Compound, Symmetry, Theory, Result, measured
MgNbB4, Immm, r2SCAN, E_form -0.5 eV atom⁻¹, -
BaMgHg, P63/mmc, r2SCAN, mass density 5.87 g/cm3; signed distance to the hull of all other phases (positive above) 65 meV atom⁻¹; E_coh per atom 1.75 eV atom⁻¹; electronic density of states at the Fermi level N(EF) 0.97 per eV per atom, -
LiHF2, Pmn21, HSE06, calculated lowest direct bandgap 10.10 eV; mass density 1.93 g/cm3, LiHF2 (R-3m): density = 2.22 g/cm³
KNa3Cl4, Pm-3m, r2SCAN+rVV10, net spin moment 0.0 μ_B/atom, -
Bi2CdSnO6, Pc, r2SCAN, E_form -1.4 eV atom⁻¹, -
Cs2GeSbAs, P-1, r2SCAN+rVV10, E_form -0.5 eV atom⁻¹, -
Sr2FeSi2O7, P-421m, "r2SCAN, at 300 K with vibrations", equilibrium volume at 300 K (r2SCAN + phonons) 14.25 Å³/atom, -
CsTlC4, Immm, r2SCAN+rVV10, transparency bandwidth above the lowest plasmon energy 0.00 eV; photon-energy span of the hyperbolic band 1.25 eV; chroma √(a*² + b*²) 21; CIELAB lightness 81; color coordinate a* -2; colour coordinate b* 21, -